{"formula": "a-InGaZnO₄ (cooling rate 270 K/ps)", "case": "Ga atom (bonded to 5 O at 1.84 to 2.15 Å) (the higher in coupling of 2 such), pristine, quenched model 3", "xc": "r2SCAN with semicore states", "remark": "such values missed their lab check; a learned potential made the glass; the sign means little, as η is near 1", "gallium-71 quadrupolar coupling C_Q [MHz]": -9.7}